| compound | symmetry | system | method | remark | theoretical largest energy gap near the Fermi level [eV] | theoretical E_LUMO − E_HOMO [eV] |
|---|---|---|---|---|---|---|
| ordered In0.4Al0.6P0.8As0.2 | Cm, monoclinic | Hf_In center, 1 in 6 | PBEsol | doubtful: the moment doesn't fit the electron count, so bands are partly filled on this k-mesh | 1.202 | 0.000 |
| ordered W0.25Mo0.75Te2 | Imm2, orthorhombic | Vac_Te^0 center (site 4 of 4), 24-atom cell | HSE03 | doubtful: the step to a band edge, which was taken from another method's bands, may not hold here | 0.481 | 0.481 |